First-principles data

homogeneous gas-phase step Ir(Me-amd)(CO)₂ + CH₃ ⟶ Ir(CH₃NC(CH₂)NCH₃)(CO)₂ + CH₄, with Me-amd = N,N'-dimethylacetamidinate, Me-amd: N,N'-dimethylacetamidinate | r2SCAN-D4//ωB97X-D3(BJ) (remark: the same calculation in ωB97M-V missed its lab check on transition metals' reaction enthalpies) | enthalpy change of the reaction at 298 K: -45.2 kJ/mol
amorphous indium zinc oxide with an atomic In:Zn ratio of 5:1, In atom (neighbours O at 2.15, 2.18, 2.19 and 2.19 Å; H at 1.84 Å; nearest metal Zn at 2.86 Å; 1.84 Å from the defect) at an O vacancy holding one H (charge -1; as H on metal; the missing O was bonded to 4 In; nearest metals In at 1.7 Å, In at 2.4 Å, In at 2.4 Å, In at 2.8 Å and Zn at 3.4 Å) | HSE06 ΔSCF on r2SCAN geometries (remark: not checked against measurements; a learned potential made the glass; metals trap two of the electrons, and in HSE06 such forms are almost never as stable as charge +1; without the cell's charged background, about 0.2 eV higher per unit of positive charge) | ΔE_B(In 3d) with respect to the pristine-film In average: -0.23 eV
trigonal Al3 Pt2 [P3̄m1], unsupported 2.99-nm-thick nanosheet with (101̄0) faces, made, 25 atomic layers, Al-terminated on both sides, T = 300 K, transport along [0001] | PBEsol + non-self-consistent spin-orbit coupling on rescaled r2SCAN geometries (remark: not checked against measurements) | ballistic-limit G/W: 9.58 G₀/nm | ballistic conductance per unit cross-sectional area: 0.249 ×10¹⁵ S/m² | area-normalized ballistic conductance relative to bulk: 0.817 | electrical conductivity normalized to the bulk value for the same constant relaxation time: 0.725
AlN(101̄0) terminated by Al–NH₂ and N–H groups (one per surface Al and N, respectively), reaction N-H* + AlH3(NEtMe2) → N-AlH2(NEtMe2)* + H2 (first ligand exchange), lateral cell size 0.93 nm² | r2SCAN+rVV10 | zero-point correction to the barrier height measured from the adsorbed reactants: -0.13 eV | ZPE correction to the TS energy (relative to separated reactants): -0.06 eV | zero-point vibrational energy (ZPVE) correction to the adsorption energy prior to reaction: 0.08 eV | ΔE_ZPE of reaction, separated products minus separated reactants: -0.15 eV
amorphous indium gallium oxide with an atomic In:Ga ratio of 2:1, O atom (bonded to 2 In and 2 Ga; 3.94 Å from the defect) at interstitial H (charge -1; as H on metal; nearest metals In at 1.7 Å, Ga at 2.6 Å, In at 2.8 Å, In at 3.0 Å and In at 3.4 Å) | LAK on r2SCAN geometries (remark: such values missed their lab check; a learned potential made the glass; usually not the lowest form at this charge; includes a lasting rearrangement of the glass; the sign means little, as η is near 1) | ¹⁷O NMR quadrupolar coupling parameter C_Q: -1.70 MHz
bare Ge(100), with buckled dimers (p(2×2)), reaction ZnEt* → Zn* + Et* (further dissociation; following ZnEt2 → ZnEt* + Et*; the grafted Zn is bonded to one Ge of the surface), 1.28 nm² cell | transition-state theory on r2SCAN+rVV10 (remark: not checked against measurements) | log k (base 10, s⁻¹), 100 °C: 6.8 | log k (base 10, s⁻¹), 200 °C: 7.9 | log k (base 10, s⁻¹), 300 °C: 8.7 | log k (base 10, s⁻¹), 400 °C: 9.2
wurtzite AlN with Li on 4.17% of the cation sites and P on 4.17% of the cation sites, stress-free, one quasi-random Al44Li2P2N48 cell, lowest unconstrained path found for polarization reversal in 48 formula units | r²SCAN (remark: not checked against measurements) | activation barrier for ferroelectric switching: 83.5 meV per formula unit
aqueous [Te(HO2)2(OH)2(H2O)], distorted square pyramidal, singlet, ligand bound by 2 O, protonated at O ×2; ligand, in any protonation state: peroxide | ωB97M-V/SMD//B3LYP-D4 with no outer waters | lowest Wiberg bond order from Te to the ligand's O: 0.50 | highest Wiberg bond order from Te to the ligand's O: 0.53 | lowest Te–hydroxide bond order (Wiberg): 0.73 | highest Wiberg bond index (WBI) between Te and a hydroxide ligand: 0.74 | Wiberg bond index (WBI) of the Te–water bond: 0.08
amorphous In-Ga oxide (In:Ga = 1:1), In atom (bonded to 7 O at 2.08 to 2.38 Å), defect-free, quenched sample 8 | r²SCAN (remark: such values missed their lab check, which had only other elements; a learned potential made the glass) | quadrupole coupling constant C_Q of ¹¹⁵In: -158 MHz | electric-field-gradient (EFG) asymmetry η: 0.66
rearranged form of bare C54-TiSi₂(001), after adsorbing 0.6 O per nm², A = 1.57 nm² per surface cell | r2SCAN+rVV10 (remark: a rebuilt layer, which a real surface needn't reach) | avg. Bader charge, added O bonded to 1 Si and 2 Ti: -1.50 e | O–Si bond length averaged over added O with 1 Si and 2 Ti neighbours: 1.733 Å | mean O–Ti interatomic distance for added O bonded to 1 Si and 2 Ti: 2.027 Å
the gas-phase protolysis ScBr2Cl + HCl → ScBrCl2 + HBr | ωB97X-D3(BJ) | length of the reacting Sc–Br bond in the first reactant: 2.41 Å | Sc–Br Mayer bond order in the first reactant (reacting bond): 1.10 | Hirshfeld atomic charge on scandium in reactant 1: 0.63 e | reacting H-Cl bond distance in reactant 2: 1.28 Å | Mayer bond order (MBO) of the reactive H–Cl bond in the second reactant: 0.99
reaction (CH3)2NNH2* → N(CH3)2* + NH2* on Ru(0001) precovered with 1.9 (MeCp) per nm², lateral cell area: 1.59 nm² | harmonic transition-state theory on RPBE//rev-vdW-DF2 (remark: any barrier to entering the layer is left out; may be too fast, as any rise to the separated fragments isn't counted) | log10 of the reactive sticking coefficient at 300 °C, neglecting site blocking by the layer: -9.5